| compound | symmetry | theory | formation energy [eV/atom] |
|---|---|---|---|
| Tc2Fe3Al3 | Immm | DFT-r2SCAN | -0.2 |
| YSb5O14 | Pnma | DFT-r2SCAN | -1.5 |
| Fe2Ni | Cmcm | DFT-r2SCAN | 0.0 |
| CaAs2 | I4_122 | DFT-r2SCAN | -0.7 |
| La3As2O | Pnma | r2SCAN+rVV10 | -2.2 |
| Ge5Te6 | C2/c | HSEsol | 0.0 |
| NaV(HPO4)(PO4) | Pc | r2SCAN+U | -2.3 |
| Cu2Al2Te3Se | C2 | r2SCAN+rVV10 | -0.5 |
| LiSc2Mg8 | I4/mmm | DFT-r2SCAN | 0.0 |
| Y2AuTe | Cmcm | DFT-r2SCAN | -1.2 |
| MnAl2Si | P21/c | DFT-r2SCAN | -0.2 |
| Tb(SH)S | P21/m | DFT-r2SCAN | -1.6 |